Simulation summary

When HfWTi3C5 (R3m) is calculated with GGA-PBEsol, the D(E) averaged from about 0.2 eV below to about 0.2 eV above E_F is 0.255 states/eV per atom.
We ran WC on cubic TaW2Ru (Fm-3m) (on the lattice of TaW2Ag) and found that its D(E) averaged from about 0.2 eV below to about 0.2 eV above E_F is 0.902 states/eV per atom.
When tetragonal Li8Ag (I4/mmm) is calculated with MGGAC, the D(E) averaged from about 0.2 eV below to about 0.2 eV above E_F is 0.409 states/eV per atom.
When tetragonal Ti3Mo4 (I4/mmm) (+1.6% biaxial strain in the (001) plane, other dimensions held) is calculated with HSE, the D(E) averaged from about 0.2 eV below to about 0.2 eV above E_F is 0.732 states/eV per atom, the strain-induced change in total energy is 11.17 meV atom⁻¹ and the direction-averaged in-plane stress σ_ip (positive for tension) is 6.957 GPa.
We ran DFT-LDA on tetragonal Nb3Au2 (I4/mmm) and found that its D(E) averaged from about 0.2 eV below to about 0.2 eV above E_F is 0.700 states/eV per atom.
When Sr2Ti2O5 (Pmmm) is calculated with r²SCAN, the D(E) averaged from about 0.2 eV below to about 0.2 eV above E_F is 0.352 states/eV per atom.
We ran rev-vdW-DF2 on trigonal VZrS2Se2 (P-3m1) and found that its D(E) averaged from about 0.2 eV below to about 0.2 eV above E_F is 0.345 states/eV per atom, its spin polarization P close to the Fermi level is 52.26 % and its maximum local spin moment is 1.093 μB.
We ran LAK on B19 TiPt (+2% biaxial strain in the (100) plane) and found that its D(E) averaged from about 0.2 eV below to about 0.2 eV above E_F is 0.875 states/eV per atom and its ⟨v_F⟩ is 3.203 10⁵ m/s.
We ran GGA-PBEsol on rhombohedral Zr4VC3N2 (R-3m) and found that its D(E) averaged from about 0.2 eV below to about 0.2 eV above E_F is 0.263 states/eV per atom.
When tetragonal WAs2 (tungsten diarsenide) (I4/mcm) is calculated with DFT-LDA, the D(E) averaged from about 0.2 eV below to about 0.2 eV above E_F is 0.625 states/eV per atom.
When hexagonal V4ZnC2As (P-6m2) (+0.75% uniaxial strain along [11-20]) is calculated with HSE12s, the D(E) averaged from about 0.2 eV below to about 0.2 eV above E_F is 0.403 states/eV per atom, the strain-induced change in total energy is 0.714 meV atom⁻¹ and the uniaxial stress (+ tensile, − compressive) is 2.468 GPa.
When rhombohedral Pt2AgCu3Al2 (R3m) is calculated with LAK, the D(E) averaged from about 0.2 eV below to about 0.2 eV above E_F is 0.273 states/eV per atom.
We ran r²SCAN on KMnF2Cl2 (P4/mmm) and found that its D(E) averaged from about 0.2 eV below to about 0.2 eV above E_F is 0.134 states/eV per atom, its spin polarization P close to the Fermi level is 100 % and its maximum local spin moment is 3.860 μB.
When orthorhombic Ni3Fe (Pmmm) is calculated with HSE, the D(E) averaged from about 0.2 eV below to about 0.2 eV above E_F is 0.382 states/eV per atom, the spin polarization P close to the Fermi level is -46.11 %, the maximum local spin moment is 3.378 μB and the E − E(Pm-3m) is 91.68 meV atom⁻¹. In the lab, Ni3Fe (Cu3Au type, Pm-3m) shows an ordered moment of 2.97 μB (for Fe, ordered, neutron diffraction).
When trigonal Co4In3Sn2Sb (P3m1) is calculated with OFR2, the D(E) averaged from about 0.2 eV below to about 0.2 eV above E_F is 0.826 states/eV per atom.
We ran WC on monoclinic Cu2Ge2PBi3 (C2) (on the lattice of Cu2Sn2PBi3) and found that its D(E) averaged from about 0.2 eV below to about 0.2 eV above E_F is 0.291 states/eV per atom.
We ran r²SCAN on TiZrCN (R3m) (-2.4% uniaxial strain along [1-100], other dimensions held) and found that its D(E) averaged from about 0.2 eV below to about 0.2 eV above E_F is 0.287 states/eV per atom, its ⟨v_F⟩ is 6.910 10⁵ m/s, its strain-induced change in total energy is 10.59 meV atom⁻¹ and its uniaxial stress (+ tensile, − compressive) is -12.68 GPa.
When PdCu2Al3 (P4/mmm) is calculated with HSE, the D(E) averaged from about 0.2 eV below to about 0.2 eV above E_F is 0.170 states/eV per atom.
When rhombohedral Au5Sn (R32) is calculated with AM05, the D(E) averaged from about 0.2 eV below to about 0.2 eV above E_F is 0.266 states/eV per atom.
We ran revTPSS on cubic MnSi (manganese monosilicide) (P2_13) (on the lattice of WSi) and found that its D(E) averaged from about 0.2 eV below to about 0.2 eV above E_F is 0.442 states/eV per atom, its spin polarization P close to the Fermi level is -34.14 % and its maximum local spin moment is 2.373 μB. As measured, unstrained MnSi (B20, P213) has an ordered moment of 0.4 μB (for Mn, approximate, low-temperature helical phase).
When VRu3 (P63/mmc) is calculated with r²SCAN, the D(E) averaged from about 0.2 eV below to about 0.2 eV above E_F is 1.322 states/eV per atom.
When NdAuIn3 (I4mm) is calculated with PBEsol+SOC, the D(E) averaged from about 0.2 eV below to about 0.2 eV above E_F is 1.307 states/eV per atom, the maximum local spin moment is 3.196 μB and the maximum magnitude of the site-projected orbital moment is 2.083 μB.
We ran GGA-PBEsol on tetragonal Ti8V (I4/mmm) and found that its D(E) averaged from about 0.2 eV below to about 0.2 eV above E_F is 2.049 states/eV per atom.
When MnPt2Sn (Fm-3m) is calculated with r²SCAN, the D(E) averaged from about 0.2 eV below to about 0.2 eV above E_F is 0.399 states/eV per atom, the ⟨v_F⟩ is 8.408 10⁵ m/s, the spin polarization P close to the Fermi level is -10.40 % and the maximum local spin moment is 4.127 μB.